First-principles data

Compound, Symmetry, System, Theory, Computed E_g [eV], measured
Ge1 N2 Sn1, #46, (010) in-plane biaxial strain of -3%, PBEsol, 0.62, -
magnesium zinc tin oxide (MgZnSn₂O₆), #146, -, PBE+D3, 1.66, -
magnesium zinc oxide (MgZnO₂), #115, under 5 GPa pressure, r2SCAN+D3(BJ), 2.67, "Mg0.5Zn0.5O (alloy): band gap 4.5 eV (film, metastable solid solution)"
IrCoAl₂ intermetallic, #225, uniaxial [111] strain of -1%, PBEsol, 0.00, -
α-quartz SiO2, P3221, +1% uniaxial strain along [0001], PBEsol, 5.68, "unstrained SiO2 (quartz, P3121): band gap 9.0 eV (approximate)"
scandium indium oxide (ScInO₃), #161, under 12 GPa pressure, HSE06, 4.81, -
Ge2 O1 P1 Sb1, #8, -, LDA, 0.00, -
Ti₃Mn intermetallic, #65, -, r2SCAN, 0.00, -